Relaxed structures from a DFT study of a Si vacancy near the interface of pseudomorphic Si on Si0.75Ge0.25(001)

They can include metastable forms and reference structures, such as a clean host or a free molecule. Learned potentials proposed many of the starting structures, and made any amorphous part.

A periodic cell (Ge60Si419, charge -1, net moment 1 μB), relaxed in HSE06:
479
Lattice="12.287 12.287 0 -12.287 12.287 0 0 0 32.6992" pbc="T T T"
Si -0.618 1.87 0.688
Ge -1.849 5.525 0.71
Si 1.845 6.744 0.704
Si -6.768 8 0.702
Si 5.517 7.997 0.7
Ge -3.084 9.22 0.71
Ge 9.201 9.216 0.707
Ge 0.633 10.403 0.686
Si -7.979 11.671 0.712
Si 4.308 11.671 0.71
Si -4.301 12.89 0.681
Si 7.986 12.889 0.681
Si -0.619 14.158 0.687
Si -9.223 15.345 0.706
Si 3.065 15.347 0.706
Si -5.548 16.613 0.683
Si 6.741 16.615 0.685
Ge -1.851 17.811 0.708
Si 1.845 19.032 0.704
Ge 0.634 22.689 0.686
Si 2.428 4.894 2.049
Si -6.122 6.169 2.044
Si 6.163 6.166 2.042
Si 2.429 17.183 2.048
Ge 0.013 0.025 2.077
Si -1.216 3.666 2.095
Si -2.445 7.379 2.111
Si 1.243 8.557 2.098
Si -7.384 9.83 2.078
Si 4.902 9.828 2.076
Si -3.738 11.083 2.078
Si 8.547 11.079 2.076
Ge 0.014 12.314 2.077
Si -8.594 13.514 2.07
Si 3.694 13.514 2.068
Ge -4.909 14.753 2.071
Ge 7.378 14.753 2.071
Si -1.217 15.954 2.094
Si -2.446 19.663 2.109
Si 1.243 20.844 2.098
Si 0.608 4.317 3.443
Ge 4.288 5.549 3.421
Si -4.301 6.78 3.422
Si -9.218 9.224 3.449
Si -5.555 10.454 3.447
Si 6.73 10.451 3.446
Si -6.766 14.101 3.445
Si 5.52 14.102 3.445
Si 0.608 16.606 3.441
Ge 4.288 17.839 3.421
Si -4.303 19.062 3.419
Si -3.038 3.06 3.461
Si -0.598 7.971 3.461
Si 3.069 9.224 3.45
Ge -1.886 11.681 3.483
Ge 10.399 11.678 3.481
Si -10.405 12.905 3.451
Si 1.884 12.906 3.451
Si -3.038 15.348 3.46
Si -0.599 20.256 3.459
Ge 1.222 2.46 4.847
Ge -3.673 4.929 4.832
Si 0.007 6.138 4.834
Si 3.647 7.391 4.818
Si -4.92 8.604 4.77
Si 7.364 8.598 4.766
Si -1.209 9.805 4.807
Si -9.795 11.08 4.801
Si 2.494 11.082 4.802
Si -6.14 12.295 4.819
Si 6.145 12.294 4.817
Ge 1.222 14.75 4.846
Ge -3.672 17.215 4.832
Si 0.007 18.425 4.833
Si 3.646 19.68 4.818
Si -1.211 22.088 4.805
Si -2.476 13.55 4.874
Si 9.809 13.547 4.873
Ge -7.369 15.949 4.856
Ge 4.916 15.951 4.854
Si -0.647 1.848 6.244
Si -1.805 5.523 6.224
Si 1.842 6.749 6.194
Ge -6.754 7.965 6.177
Ge 5.534 7.96 6.178
Ge -3.063 9.178 6.181
Ge 0.629 10.475 6.195
Si -7.984 11.731 6.171
Si 4.303 11.732 6.175
Si -4.325 12.945 6.198
Si 7.959 12.941 6.196
Si -0.645 14.141 6.245
Si -5.513 16.584 6.238
Si 6.77 16.586 6.236
Si -1.803 17.809 6.224
Si 1.841 19.039 6.195
Ge -3.066 21.455 6.174
Ge 0.627 22.756 6.193
Si 3.061 3.081 6.256
Si 3.058 15.373 6.257
Si 1.225 8.585 7.543
Si 1.223 20.871 7.547
Si 0.002 0.035 7.609
Si -1.226 3.692 7.604
Si 2.457 4.927 7.585
Si -2.472 7.323 7.585
Ge -7.356 9.886 7.566
Ge 4.934 9.883 7.566
Ge -3.66 11.098 7.591
Ge 8.623 11.085 7.579
Si 0.004 12.331 7.611
Si -8.594 13.529 7.585
Si 3.69 13.536 7.586
Si -4.91 14.759 7.592
Si 7.37 14.758 7.587
Si -1.222 15.983 7.607
Si 2.453 17.219 7.589
Si -6.143 18.398 7.595
Si 6.138 18.402 7.591
Si -2.469 19.607 7.586
Si 4.305 5.497 8.947
Si -4.309 6.719 8.932
Si -10.433 12.929 8.948
Si -6.756 14.167 8.94
Si 5.524 14.174 8.941
Si 4.301 17.794 8.948
Si -4.301 19.003 8.939
Si 0.626 4.311 8.954
Ge -0.62 8.001 8.958
Ge 3.037 9.238 8.957
Si -5.51 10.464 8.964
Si 6.78 10.458 8.965
Si -1.803 11.714 8.999
Si 10.477 11.69 8.985
Si 1.85 12.943 8.954
Si -3.069 15.362 8.962
Si 9.21 15.354 8.955
Si 0.623 16.609 8.964
Ge -0.62 20.285 8.965
Ge 3.036 21.526 8.961
Si 1.269 2.482 10.307
Si -3.725 4.898 10.303
Si 0.036 6.14 10.325
Ge -4.905 8.592 10.331
Ge 7.399 8.589 10.337
Si -9.886 11.098 10.329
Si 2.399 11.103 10.319
Ge -6.108 12.327 10.335
Ge 6.174 12.327 10.324
Si -2.443 13.55 10.345
Si 9.825 13.519 10.316
Si 1.271 14.787 10.32
Si -7.373 15.969 10.337
Si 4.907 15.983 10.339
Si -3.71 17.188 10.318
Si 0.034 18.433 10.346
Ge 3.7 7.342 10.355
Si -1.226 9.87 10.36
Ge 3.692 19.633 10.365
Si -1.223 22.15 10.369
Ge -0.582 1.813 11.687
Si 3.074 3.081 11.707
Ge -1.861 5.564 11.663
Si 1.832 6.744 11.731
Si -6.74 7.96 11.746
Si 5.556 7.953 11.737
Si -3.058 9.259 11.716
Si 9.239 9.255 11.739
Si 0.616 10.459 11.711
Ge -8.024 11.695 11.713
Ge 4.258 11.701 11.701
Si -4.25 12.941 11.732
Si 8.026 12.932 11.726
Ge -0.569 14.163 11.737
Si 3.069 15.4 11.721
Si -5.533 16.592 11.696
Si 6.744 16.601 11.699
Ge -1.86 17.871 11.7
Si 0.621 22.73 11.723
Si 1.828 19.042 11.753
Si 1.256 8.617 13.049
Ge -1.224 3.698 13.101
Si 2.475 4.916 13.078
Si -2.485 7.412 13.055
Ge -7.372 9.81 13.134
Ge 4.924 9.814 13.11
Si -3.669 11.088 13.081
Si 8.611 11.088 13.086
Si 0.018 12.271 13.101
Si -8.654 13.536 13.099
Si 3.643 13.558 13.08
Si -4.884 14.781 13.066
Si 7.388 14.777 13.051
Si 2.474 17.231 13.118
Si -6.127 18.414 13.093
Si 6.147 18.423 13.104
Si -2.472 19.711 13.111
Si 1.257 20.904 13.085
Si 0.012 24.536 13.106
Ge -1.182 16.064 13.195
Si -3.111 3.112 14.449
Si 0.66 4.295 14.44
Si 4.307 5.535 14.447
Si -4.286 6.767 14.43
Ge -0.618 8.026 14.425
Si -1.831 11.679 14.44
Si 10.447 11.671 14.447
Si 1.846 12.898 14.448
Ge -6.755 14.138 14.447
Ge 5.528 14.148 14.446
Si 3.047 9.205 14.472
Si -5.482 10.463 14.466
Si 6.792 10.465 14.468
Si -10.447 12.832 14.475
Si -3.098 15.417 14.476
Si 4.3 17.845 14.485
Si -4.302 19.065 14.456
Ge -0.605 20.345 14.498
Si 3.045 21.491 14.518
Si 0.701 16.725 14.585
Ge 1.24 2.433 15.826
Si -3.69 4.94 15.809
Ge 0.022 6.129 15.832
Si 3.688 7.37 15.812
Si -4.85 8.609 15.784
Si 7.372 8.616 15.813
Si -1.222 9.875 15.828
Si 2.458 11.065 15.811
Si -6.158 12.26 15.833
Si 6.14 12.275 15.83
Ge -2.478 13.533 15.825
Ge 9.802 13.533 15.81
Ge 1.249 14.767 15.849
Si -7.358 16.009 15.833
Si 4.923 16.016 15.836
Si -3.662 17.252 15.835
Si -9.919 10.998 15.897
Si 3.714 19.683 15.883
Si -1.23 22.195 15.879
Ge 0.156 18.623 16.084
Si -6.671 7.99 17.128
Si -0.634 1.848 17.206
Si -1.863 5.52 17.188
Si 1.882 6.761 17.203
Si 5.527 7.999 17.16
Si -3.046 9.223 17.17
Si 9.201 9.22 17.171
Si 0.622 10.464 17.175
Si -8.015 11.629 17.157
Si 4.291 11.68 17.171
Si -4.342 12.889 17.199
Si 7.952 12.889 17.199
Si -0.622 14.152 17.222
Si -9.176 15.357 17.194
Si 3.112 15.409 17.214
Si -5.512 16.616 17.178
Si 6.772 16.6 17.174
Si -1.835 17.86 17.23
Si 0.571 22.591 17.344
Si 2.082 19.378 17.597
Si -1.244 3.687 18.539
Si 2.464 4.902 18.541
Si -6.125 6.146 18.524
Si 6.134 6.158 18.528
Si -2.45 7.375 18.524
Si 1.235 8.611 18.525
Si -7.38 9.771 18.483
Si 4.905 9.834 18.523
Si -3.705 11.043 18.528
Si 8.585 11.05 18.536
Si -0.005 12.293 18.539
Si 12.254 12.262 18.496
Si -8.6 13.483 18.516
Si 3.692 13.531 18.535
Si 7.366 14.747 18.528
Si -4.923 14.753 18.528
Si -1.227 15.999 18.555
Si 2.503 17.251 18.583
Si -2.465 19.697 18.563
Si 2.957 21.158 19.508
Si -0.527 20.383 19.707
Si -10.466 12.841 19.833
Si 0.614 4.275 19.876
Si 4.3 5.525 19.883
Si -4.289 6.755 19.877
Si -0.605 7.976 19.873
Si 3.07 9.221 19.882
Si -5.555 10.412 19.865
Si 6.747 10.431 19.882
Si -1.855 11.662 19.877
Si 10.43 11.672 19.879
Si 1.842 12.915 19.881
Si -6.767 14.115 19.869
Si 5.54 14.108 19.889
Si -3.078 15.359 19.883
Si 9.206 15.351 19.886
Si 0.626 16.625 19.89
Si 4.362 17.757 19.919
Si -4.316 19.055 19.88
Si -9.906 10.839 20.992
Si -0.014 18.523 21.144
Si 1.229 2.407 21.205
Si -3.687 4.909 21.231
Si 0.004 6.125 21.224
Si 3.679 7.369 21.229
Si -4.919 8.589 21.225
Si 7.352 8.593 21.237
Si -1.231 9.818 21.224
Si 2.455 11.065 21.229
Si -6.166 12.256 21.205
Si 6.145 12.268 21.235
Si -2.472 13.506 21.225
Si 9.816 13.506 21.229
Si 1.222 14.76 21.226
Si -7.377 15.959 21.223
Si -3.693 17.208 21.223
Si 3.683 19.619 21.174
Si -1.255 22.079 21.178
Si 4.945 15.927 21.259
Si -8.065 11.558 22.438
Si -6.776 7.972 22.547
Si -1.827 17.838 22.535
Si 1.832 19.037 22.534
Si 0.599 22.687 22.503
Si -0.617 1.824 22.566
Si -1.84 5.517 22.576
Si 1.839 6.745 22.577
Si 5.515 7.98 22.585
Si -3.076 9.204 22.574
Si 9.207 9.208 22.563
Si 0.61 10.44 22.575
Si 4.296 11.669 22.584
Si -4.321 12.878 22.565
Si 7.983 12.889 22.586
Si -0.623 14.128 22.571
Si -9.227 15.331 22.558
Si 3.068 15.351 22.582
Si -5.533 16.577 22.572
Si 6.773 16.569 22.597
Si -8.633 13.434 23.842
Si -1.227 3.669 23.922
Si 2.452 4.891 23.917
Si -2.462 7.36 23.924
Si 1.222 8.592 23.925
Si -7.393 9.811 23.889
Si 4.907 9.823 23.933
Si -3.694 11.047 23.923
Si 8.597 11.042 23.926
Si -0.008 12.285 23.924
Si 3.679 13.51 23.933
Si -4.926 14.725 23.913
Si 7.378 14.727 23.942
Si -1.237 15.985 23.902
Si 2.442 17.205 23.908
Si -6.151 18.418 23.925
Si 6.128 18.422 23.914
Si -2.463 19.653 23.91
Si 1.222 20.874 23.893
Si 0.008 24.537 23.883
Si -10.453 12.878 25.247
Si -6.789 14.079 25.222
Si 0.612 4.289 25.274
Si 4.292 5.51 25.268
Si -4.312 6.746 25.267
Si -0.621 7.979 25.277
Si 3.063 9.207 25.278
Si -5.55 10.43 25.253
Si 6.753 10.436 25.279
Si -1.851 11.667 25.275
Si 10.453 11.654 25.258
Si 1.835 12.895 25.279
Si 5.524 14.122 25.282
Si 9.222 15.342 25.282
Si -3.079 15.351 25.259
Si 0.605 16.583 25.265
Si 4.286 17.81 25.265
Si -4.302 19.034 25.268
Si -0.616 20.264 25.259
Si 3.058 21.491 25.253
Si 1.229 2.438 26.611
Si -3.694 4.902 26.622
Si -0.005 6.134 26.626
Si 3.68 7.357 26.619
Si -4.926 8.592 26.613
Si 7.37 8.588 26.622
Si -1.235 9.824 26.626
Si -9.835 11.046 26.61
Si 2.451 11.052 26.629
Si -6.157 12.27 26.609
Si 6.137 12.278 26.63
Si -2.463 13.514 26.622
Si 9.84 13.496 26.623
Si 1.221 14.744 26.624
Si -7.388 15.933 26.593
Si 4.906 15.969 26.622
Si -3.696 17.187 26.618
Si -0.008 18.424 26.619
Si 3.676 19.655 26.613
Si -1.228 22.103 26.618
Si -0.609 1.833 27.976
Si -1.852 5.519 27.975
Si 1.839 6.751 27.976
Si -6.767 7.976 27.965
Si 5.525 7.972 27.967
Si -3.084 9.211 27.971
Si 0.609 10.439 27.978
Si -7.996 11.663 27.969
Si 4.293 11.667 27.982
Si -4.314 12.894 27.964
Si 7.986 12.891 27.973
Si -0.619 14.129 27.978
Si -9.219 15.344 27.967
Si 3.067 15.356 27.976
Si -5.547 16.56 27.956
Si 6.749 16.578 27.976
Si -1.853 17.804 27.97
Si 1.837 19.041 27.97
Si -3.073 21.495 27.973
Si 0.614 22.723 27.969
Si -1.23 3.678 29.331
Si 2.456 4.905 29.32
Si -2.469 7.364 29.32
Si 1.229 8.597 29.328
Si -7.375 9.819 29.316
Si 4.914 9.815 29.32
Si -3.694 11.057 29.324
Si 8.599 11.052 29.328
Si 0 12.285 29.327
Si -8.604 13.508 29.327
Si 3.682 13.515 29.332
Si -4.927 14.731 29.324
Si 7.366 14.734 29.327
Si -1.234 15.97 29.334
Si 2.455 17.202 29.325
Si -6.16 18.408 29.313
Si 6.131 18.423 29.323
Si -2.467 19.647 29.32
Si 1.229 20.884 29.325
Si 0.006 24.565 29.326
Si 0.619 4.298 30.679
Si 4.291 5.522 30.684
Si -4.316 6.755 30.672
Si -0.621 7.977 30.666
Si 3.079 9.205 30.68
Si -5.539 10.442 30.675
Si 6.75 10.438 30.676
Si -1.846 11.677 30.672
Si 10.446 11.675 30.674
Si -10.443 12.895 30.684
Si 1.841 12.899 30.685
Si -6.767 14.124 30.689
Si 5.524 14.127 30.69
Si -3.085 15.349 30.678
Si 9.207 15.349 30.68
Si 0.618 16.588 30.681
Si 4.292 17.815 30.688
Si -4.319 19.034 30.664
Si -0.62 20.263 30.665
Si 3.079 21.492 30.678
Si 1.23 2.456 32.036
Si -3.715 4.909 32.017
Si 0.018 6.15 32.025
Si 3.682 7.366 32.047
Si -4.948 8.592 32.022
Si 7.337 8.585 32.018
Si -1.235 9.823 32
Si -9.79 11.058 32.023
Si 2.496 11.059 32.022
Si -6.147 12.28 32.039
Si 6.141 12.279 32.039
Si -2.457 13.514 32.039
Si 9.832 13.512 32.04
Si 1.229 14.746 32.037
Si -7.388 15.969 32.044
Si 4.901 15.972 32.045
Si -3.718 17.193 32.016
Si 0.018 18.439 32.026
Si 3.683 19.657 32.049
Si -1.234 22.108 32.001

A periodic cell (Ge60Si419, charge -2), relaxed in HSE06:
479
Lattice="12.287 12.287 0 -12.287 12.287 0 0 0 32.6992" pbc="T T T"
Si -0.616 1.87 0.689
Ge -1.847 5.524 0.711
Si 1.847 6.744 0.705
Si -6.767 7.998 0.703
Si 5.519 7.998 0.701
Ge -3.082 9.219 0.711
Ge 9.204 9.218 0.709
Ge 0.637 10.403 0.686
Si -7.978 11.671 0.713
Si 4.311 11.671 0.71
Si -4.299 12.889 0.682
Si 7.989 12.889 0.682
Si -0.614 14.158 0.686
Si -9.221 15.345 0.708
Si 3.068 15.345 0.705
Si -5.546 16.613 0.684
Si 6.743 16.613 0.685
Ge -1.847 17.811 0.71
Si 1.847 19.032 0.705
Ge 0.635 22.69 0.688
Si 2.428 4.894 2.05
Si -6.123 6.167 2.045
Si 6.163 6.167 2.043
Si 2.429 17.182 2.048
Ge 0.012 0.026 2.08
Si -1.216 3.666 2.097
Si -2.445 7.378 2.112
Si 1.243 8.557 2.099
Si -7.385 9.829 2.079
Si 4.902 9.829 2.077
Si -3.738 11.081 2.079
Si 8.547 11.081 2.078
Ge 0.013 12.313 2.077
Si -8.595 13.513 2.072
Si 3.694 13.514 2.069
Ge -4.909 14.753 2.072
Ge 7.377 14.753 2.072
Si -1.215 15.953 2.094
Si -2.445 19.665 2.11
Si 1.243 20.844 2.099
Si 0.606 4.32 3.444
Ge 4.287 5.552 3.421
Si -4.303 6.779 3.423
Si -5.557 10.453 3.446
Si 6.728 10.455 3.447
Si -6.768 14.102 3.446
Si 5.517 14.104 3.446
Si 0.608 16.607 3.442
Ge 4.286 17.839 3.422
Si -4.303 19.065 3.419
Si -3.04 3.063 3.463
Si -0.599 7.973 3.463
Si -9.221 9.225 3.451
Si 3.067 9.227 3.451
Ge -1.887 11.681 3.483
Ge 10.397 11.681 3.485
Si -10.408 12.908 3.454
Si 1.881 12.909 3.451
Si -3.038 15.349 3.46
Si -0.6 20.259 3.461
Ge -3.677 4.93 4.834
Si 0.003 6.14 4.836
Si 3.643 7.394 4.818
Si -4.924 8.603 4.77
Si 7.361 8.602 4.765
Si -1.211 9.806 4.81
Si -9.799 11.082 4.803
Si 2.489 11.086 4.803
Si -6.144 12.294 4.818
Si 6.139 12.298 4.82
Ge 1.22 14.752 4.848
Ge -3.674 17.217 4.83
Si 0.005 18.427 4.834
Si 3.642 19.68 4.819
Si -1.214 22.091 4.807
Ge 1.214 2.464 4.851
Si -2.478 13.55 4.875
Si 9.803 13.551 4.877
Ge -7.374 15.951 4.855
Ge 4.911 15.952 4.857
Si -1.81 5.526 6.227
Si 1.837 6.756 6.196
Ge -6.759 7.966 6.178
Ge 5.528 7.968 6.176
Ge -3.068 9.178 6.182
Ge 0.624 10.48 6.2
Si -7.989 11.733 6.172
Si 4.294 11.741 6.177
Si -4.329 12.944 6.195
Si 7.95 12.949 6.201
Si -0.649 14.143 6.247
Si -5.518 16.588 6.234
Si 6.764 16.589 6.239
Si -1.808 17.812 6.225
Si 1.837 19.041 6.198
Ge -3.072 21.46 6.176
Ge 0.621 22.761 6.197
Si -0.657 1.856 6.25
Si 3.055 3.086 6.257
Si 3.053 15.377 6.261
Si 1.217 8.59 7.547
Si 1.217 20.874 7.55
Si -0.009 0.042 7.611
Si -1.241 3.699 7.614
Si 2.448 4.933 7.586
Si -2.478 7.324 7.588
Ge -7.364 9.887 7.566
Ge 4.92 9.892 7.563
Ge -3.665 11.097 7.59
Ge 8.612 11.091 7.58
Si 0.001 12.337 7.618
Si -8.601 13.534 7.583
Si 3.683 13.543 7.595
Si -4.916 14.76 7.584
Si 7.358 14.765 7.595
Si -1.227 15.986 7.609
Si 2.448 17.223 7.593
Si -6.151 18.405 7.588
Si 6.131 18.404 7.595
Si -2.476 19.611 7.585
Si 4.298 5.508 8.941
Si -4.315 6.721 8.935
Si -10.442 12.935 8.946
Si -6.762 14.172 8.932
Si -4.312 19.008 8.932
Si 0.615 4.319 8.957
Ge -0.627 8.007 8.964
Ge 3.027 9.248 8.962
Si -5.516 10.463 8.962
Si 6.763 10.47 8.96
Si -1.81 11.715 8.999
Si 10.463 11.7 8.987
Si 1.845 12.955 8.966
Si 5.513 14.187 8.955
Si -3.079 15.36 8.956
Si 9.189 15.368 8.97
Si 0.616 16.613 8.968
Si 4.294 17.798 8.955
Ge -0.629 20.29 8.966
Ge 3.03 21.527 8.963
Si 1.259 2.49 10.305
Si -3.754 4.91 10.329
Si 0.02 6.146 10.334
Ge -4.909 8.591 10.331
Ge 7.377 8.598 10.322
Si -9.896 11.103 10.325
Si 2.393 11.113 10.33
Ge -6.115 12.33 10.323
Ge 6.162 12.335 10.331
Si -2.451 13.549 10.342
Si 9.807 13.529 10.323
Si 1.265 14.8 10.336
Si -7.378 15.98 10.324
Si -3.723 17.187 10.305
Si 0.025 18.438 10.347
Ge 3.687 7.349 10.356
Si -1.231 9.876 10.368
Si 4.893 15.994 10.359
Ge 3.684 19.636 10.371
Si -1.238 22.157 10.366
Ge -0.595 1.824 11.684
Si 3.071 3.099 11.692
Ge -1.879 5.573 11.675
Si 1.819 6.752 11.735
Si -6.742 7.959 11.746
Si 5.543 7.961 11.735
Si -3.066 9.262 11.72
Si 9.21 9.265 11.72
Si 0.61 10.47 11.722
Ge -8.028 11.699 11.7
Ge 4.249 11.716 11.717
Si -4.26 12.937 11.726
Si 8.008 12.948 11.739
Ge -0.584 14.168 11.738
Si 3.055 15.427 11.749
Si -5.542 16.595 11.689
Si 6.708 16.628 11.743
Ge -1.878 17.865 11.684
Si 0.61 22.732 11.716
Si 1.817 19.049 11.757
Ge -1.239 3.704 13.107
Si 2.463 4.922 13.077
Si -2.509 7.418 13.069
Si 1.245 8.624 13.057
Ge -7.369 9.813 13.113
Ge 4.92 9.821 13.116
Si -3.677 11.089 13.084
Si 8.599 11.094 13.083
Si 0.014 12.285 13.112
Si -8.647 13.555 13.07
Si 3.633 13.576 13.096
Si -4.895 14.777 13.053
Si 7.366 14.792 13.075
Si -6.142 18.417 13.086
Si -2.509 19.714 13.067
Si 1.24 20.91 13.082
Si 0.005 24.545 13.092
Ge -1.195 16.068 13.192
Si 2.453 17.259 13.156
Si 6.079 18.448 13.168
Si 0.649 4.301 14.442
Si 4.296 5.539 14.444
Si -4.316 6.778 14.45
Ge -0.632 8.03 14.431
Si -1.838 11.681 14.442
Si 10.444 11.668 14.437
Si -10.441 12.875 14.43
Ge -6.76 14.14 14.442
Si -4.317 19.063 14.443
Ge -0.646 20.295 14.443
Si 3.04 9.216 14.479
Si -5.49 10.461 14.466
Si 6.787 10.477 14.477
Si 1.836 12.927 14.469
Ge 5.497 14.192 14.48
Si -3.114 15.409 14.46
Si 9.168 15.401 14.465
Si 3.059 21.492 14.488
Si 0.658 16.757 14.595
Si 4.202 17.955 14.599
Ge 1.234 2.437 15.819
Si -3.707 4.943 15.82
Ge 0.015 6.133 15.836
Si 3.688 7.377 15.813
Si -4.9 8.61 15.811
Si 7.385 8.617 15.812
Si -1.237 9.875 15.835
Si -9.857 11.048 15.793
Si 2.451 11.08 15.816
Si -6.152 12.264 15.832
Si 6.128 12.296 15.836
Ge -2.477 13.538 15.825
Ge 9.806 13.521 15.812
Si -7.378 16.007 15.827
Si -3.707 17.23 15.816
Si -1.216 22.161 15.818
Ge 1.245 14.811 15.865
Si 4.867 16.074 15.87
Ge 0.128 18.649 16.102
Si 3.491 19.79 16.061
Si -6.754 8.009 17.142
Si -0.598 1.755 17.208
Si -1.861 5.487 17.191
Si 1.881 6.762 17.202
Si 5.531 8.011 17.158
Si -3.065 9.209 17.173
Si 0.615 10.465 17.176
Si -8.002 11.634 17.155
Si 4.275 11.723 17.181
Si -4.335 12.886 17.198
Si 7.954 12.885 17.202
Si -0.623 14.157 17.223
Si -9.185 15.354 17.191
Si -5.537 16.607 17.17
Si 6.747 16.618 17.186
Si -1.872 17.816 17.169
Si -3.048 21.486 17.163
Si 0.712 22.451 17.157
Si 3.043 15.559 17.277
Si 1.569 20.026 17.927
Si -1.223 3.629 18.527
Si 2.467 4.902 18.538
Si -6.164 6.168 18.53
Si 6.138 6.16 18.522
Si -2.454 7.354 18.525
Si 1.236 8.611 18.525
Si -7.355 9.808 18.528
Si 4.906 9.856 18.516
Si -3.685 11.045 18.535
Si 8.606 11.031 18.519
Si 0.003 12.298 18.539
Si -8.591 13.484 18.511
Si 3.667 13.606 18.526
Si -4.924 14.751 18.526
Si 7.362 14.751 18.523
Si -2.451 19.637 18.534
Si 0.054 24.397 18.458
Si -1.234 16.001 18.552
Si 2.361 17.514 18.562
Si -0.42 20.137 19.646
Si 3.021 21.279 19.653
Si 10.487 11.602 19.839
Si -10.442 12.822 19.833
Si 0.618 4.266 19.871
Si 4.308 5.522 19.88
Si -4.304 6.747 19.873
Si -0.607 7.97 19.87
Si 3.078 9.217 19.877
Si -5.524 10.43 19.878
Si 6.762 10.428 19.871
Si -1.839 11.663 19.879
Si 1.853 12.908 19.88
Si -6.759 14.112 19.872
Si 5.531 14.125 19.883
Si 9.219 15.324 19.875
Si -3.075 15.352 19.879
Si 0.637 16.586 19.892
Si 4.292 17.796 19.894
Si -4.302 19.043 19.872
Si -9.833 10.896 21.077
Si -1.134 21.983 21.08
Si 1.236 2.396 21.192
Si -3.681 4.894 21.217
Si 0.008 6.119 21.218
Si 3.692 7.366 21.224
Si -4.909 8.587 21.231
Si 7.376 8.585 21.223
Si -1.223 9.815 21.224
Si 2.467 11.058 21.224
Si -6.14 12.267 21.222
Si 6.153 12.272 21.217
Si -2.462 13.504 21.229
Si 9.853 13.458 21.194
Si 1.226 14.736 21.229
Si -7.371 15.955 21.222
Si 4.926 15.962 21.23
Si -3.692 17.195 21.225
Si -0.016 18.412 21.213
Si 3.714 19.646 21.217
Si -8.017 11.591 22.494
Si 1.848 19.025 22.546
Si -3.004 21.457 22.498
Si 0.63 22.672 22.5
Si -0.606 1.808 22.554
Si -1.837 5.509 22.568
Si 1.848 6.74 22.57
Si -6.75 7.967 22.581
Si 5.536 7.975 22.576
Si -3.065 9.199 22.577
Si 0.621 10.433 22.572
Si 4.311 11.664 22.574
Si -4.302 12.882 22.578
Si 8.009 12.869 22.557
Si -0.614 14.115 22.578
Si -9.22 15.322 22.553
Si 3.076 15.347 22.574
Si -5.529 16.57 22.575
Si 6.77 16.564 22.577
Si -1.843 17.8 22.574
Si -1.22 3.657 23.909
Si 2.459 4.885 23.91
Si -2.45 7.352 23.923
Si 1.234 8.586 23.921
Si -7.368 9.811 23.913
Si 4.923 9.817 23.923
Si -3.681 11.042 23.929
Si 8.642 11.011 23.877
Si 0 12.273 23.927
Si -8.609 13.452 23.871
Si 3.692 13.506 23.923
Si -4.914 14.726 23.925
Si 7.393 14.715 23.914
Si -1.231 15.958 23.925
Si 2.459 17.194 23.915
Si -6.143 18.414 23.924
Si 6.155 18.41 23.925
Si -2.454 19.641 23.913
Si 1.236 20.862 23.9
Si 0.016 24.521 23.875
Si 6.788 10.42 25.248
Si 10.463 11.645 25.249
Si -10.444 12.869 25.245
Si -6.772 14.09 25.244
Si 0.617 4.28 25.266
Si 4.298 5.506 25.265
Si -4.292 6.737 25.277
Si -0.609 7.971 25.275
Si 3.078 9.203 25.271
Si -5.531 10.429 25.271
Si -1.84 11.658 25.282
Si 1.848 12.89 25.274
Si 5.543 14.111 25.266
Si -3.071 15.34 25.278
Si 9.228 15.335 25.269
Si 0.618 16.576 25.27
Si 4.305 17.799 25.268
Si -4.295 19.031 25.269
Si -0.607 20.257 25.261
Si 3.072 21.484 25.26
Si 1.234 2.43 26.607
Si -3.678 4.891 26.623
Si 0.004 6.125 26.622
Si 3.687 7.354 26.616
Si -4.911 8.585 26.622
Si 7.379 8.585 26.619
Si -1.225 9.814 26.629
Si -9.826 11.04 26.613
Si 2.463 11.047 26.623
Si -6.144 12.271 26.621
Si 6.161 12.264 26.608
Si -2.455 13.503 26.633
Si 9.845 13.489 26.612
Si 1.233 14.735 26.624
Si -7.376 15.941 26.604
Si 4.924 15.956 26.617
Si -3.686 17.186 26.623
Si 0.001 18.418 26.621
Si 3.689 19.645 26.615
Si -1.221 22.098 26.616
Si -0.605 1.827 27.971
Si -1.84 5.51 27.976
Si 1.847 6.746 27.973
Si -6.756 7.97 27.968
Si 5.532 7.97 27.965
Si -3.071 9.204 27.978
Si 0.621 10.434 27.976
Si -7.989 11.66 27.973
Si 4.312 11.659 27.967
Si -4.305 12.889 27.977
Si 7.995 12.885 27.967
Si -0.609 14.123 27.981
Si -9.214 15.341 27.966
Si 3.081 15.348 27.972
Si -5.536 16.565 27.965
Si 6.761 16.57 27.975
Si -1.843 17.802 27.974
Si 1.848 19.035 27.971
Si -3.066 21.492 27.972
Si 0.621 22.718 27.969
Si -1.223 3.671 29.331
Si 2.462 4.902 29.32
Si -2.461 7.356 29.323
Si 1.236 8.592 29.326
Si -7.368 9.814 29.319
Si 4.921 9.813 29.317
Si 8.605 11.049 29.327
Si -3.687 11.05 29.331
Si -12.277 12.275 29.324
Si 0.009 12.279 29.327
Si -8.599 13.506 29.328
Si 3.696 13.506 29.325
Si -4.92 14.731 29.33
Si 7.374 14.726 29.325
Si -1.226 15.966 29.336
Si 2.464 17.194 29.323
Si -6.152 18.411 29.317
Si 6.139 18.415 29.323
Si -2.46 19.645 29.322
Si 1.236 20.88 29.325
Si 0.625 4.294 30.68
Si 4.296 5.521 30.685
Si -4.31 6.75 30.673
Si -0.614 7.974 30.667
Si -9.203 9.203 30.679
Si 3.085 9.203 30.677
Si -5.535 10.438 30.679
Si 6.756 10.437 30.675
Si -1.838 11.674 30.675
Si 10.451 11.673 30.674
Si -10.44 12.894 30.684
Si 1.852 12.894 30.68
Si -6.762 14.124 30.691
Si 5.531 14.122 30.688
Si -3.078 15.348 30.681
Si 9.213 15.345 30.68
Si 0.626 16.585 30.68
Si 4.298 17.811 30.687
Si -4.312 19.036 30.668
Si -0.614 20.262 30.666
Si 1.233 2.453 32.037
Si -3.712 4.904 32.018
Si 0.022 6.147 32.026
Si 3.685 7.365 32.047
Si -4.945 8.588 32.024
Si 7.342 8.586 32.021
Si -1.231 9.82 32.002
Si -9.788 11.056 32.023
Si 2.5 11.056 32.021
Si -6.144 12.278 32.041
Si 6.145 12.277 32.039
Si -2.453 13.512 32.041
Si 9.836 13.51 32.041
Si 1.236 14.741 32.034
Si -7.385 15.969 32.046
Si 4.905 15.968 32.044
Si -3.714 17.193 32.018
Si 0.023 18.436 32.026
Si 3.686 19.653 32.049
Si -1.23 22.107 32.001
